Calculated properties

Compound  Symmetry  Case  Method  Result
strontium copper tin selenide (SrCu2SnSe4)  Ama2  -  GGA-PBE  cell length a 11.12 Å; b 10.93 Å; unit-cell parameter c 6.791 Å; crystallographic density Dx 5.226 g/cm^3; average distance from each atom to its closest neighbor 2.574 Å
Ir-Co-Al compound IrCoAl2  P4/mmm  -1% uniaxial deformation along [110]  GGA-PBEsol  cell length a 2.910 Å; unit-cell parameter c 5.811 Å; crystallographic density Dx 10.30 g/cm^3; average distance from each atom to its closest neighbor 2.484 Å; shortest Co nearest-neighbour distance 2.458 Å; distance from cobalt to the furthest atom in its first coordination sphere 2.478 Å
Hf2V3N5  R-3m  +0.8% biaxial strain in the (0001) plane  GGA-PBEsol  cell length a 3.049 Å; unit-cell parameter c 36.13 Å; crystallographic density Dx 9.926 g/cm^3; average distance from each atom to its closest neighbor 2.121 Å; shortest N nearest-neighbour distance 2.079 Å; distance from nitrogen to the furthest atom in its first coordination sphere 2.218 Å
copper silicide (CuSi4)  Ccce  -  GGA-PBEsol  cell length a 5.415 Å; b 9.719 Å; unit-cell parameter c 5.419 Å; crystallographic density Dx 4.096 g/cm^3; average distance from each atom to its closest neighbor 2.418 Å